At the r2SCAN meta-GGA level, Sr2MgRhO6 [I4/m] shows an average Bader volume of Sr of 15.7 Å3, an average Bader volume of Mg of 4.4 Å3, an average Bader volume of Rh of 9.2 Å3 and an average Bader volume of O of 12.7 Å3. According to r2SCAN+rVV10, Cs2RbTl2Br7 (cesium rubidium thallium bromide) [I4/mmm] has an average Bader volume of Cs of 41.4 Å3, an average Bader volume of Rb of 33.9 Å3, an average Bader volume of Tl of 22.5 Å3 and an average Bader volume of Br of 42.0 Å3. At the r2SCAN meta-GGA level, Sr4Al6O12(SO4) [I-43m] shows an average Bader volume of Sr of 18.6 Å3, an average Bader volume of Al of 3.5 Å3, an average Bader volume of S of 3.4 Å3 and an average Bader volume of O of 19.2 Å3. At the r2SCAN meta-GGA level, La2MgCo intermetallic [C2/m] shows an average Bader volume of La of 31.2 Å3, an average Bader volume of Mg of 26.3 Å3 and an average Bader volume of Co of 22.6 Å3. At the r2SCAN meta-GGA level, Sc2MgZn16 intermetallic [R3m] shows an average Bader volume of Sc of 13.0 Å3, an average Bader volume of Mg of 6.0 Å3 and an average Bader volume of Zn of 16.0 Å3. At the r2SCAN meta-GGA level, La2Ni4CuSb3 (lanthanum nickel copper antimonide) [P-4m2] shows an average Bader volume of La of 21.6 Å3, an average Bader volume of Ni of 15.2 Å3, an average Bader volume of Cu of 15.5 Å3 and an average Bader volume of Sb of 23.9 Å3. According to r2SCAN meta-GGA, Sr2ZnGe2OS6 [P-421m] has an average Bader volume of Sr of 18.9 Å3, an average Bader volume of Zn of 12.8 Å3, an average Bader volume of Ge of 12.2 Å3, an average Bader volume of O of 15.8 Å3 and an average Bader volume of S of 30.8 Å3. According to r2SCAN meta-GGA, Ca2PdPtSn4 intermetallic [Amm2] has an average Bader volume of Ca of 14.5 Å3, an average Bader volume of Pd of 23.3 Å3, an average Bader volume of Pt of 26.9 Å3 and an average Bader volume of Sn of 26.6 Å3. At the r2SCAN meta-GGA level, Ag4CuF5 (silver copper fluoride) [I4/m] shows an average Bader volume of Ag of 17.6 Å3, an average Bader volume of Cu of 8.3 Å3 and an average Bader volume of F of 12.3 Å3. At the r2SCAN+rVV10 level, YTe (yttrium telluride) [P-6m2] shows an average Bader volume of Y of 19.4 Å3 and an average Bader volume of Te of 39.1 Å3. At the r2SCAN meta-GGA level, Mn3Pt intermetallic [Pmmn] shows an average Bader volume of Mn of 12.1 Å3 and an average Bader volume of Pt of 22.2 Å3. According to r2SCAN+rVV10, vacancy-ordered double perovskite Cs2TeBr6 [Fm-3m] has an average Bader volume of Cs of 37.9 Å3, an average Bader volume of Te of 19.3 Å3 and an average Bader volume of Br of 37.6 Å3.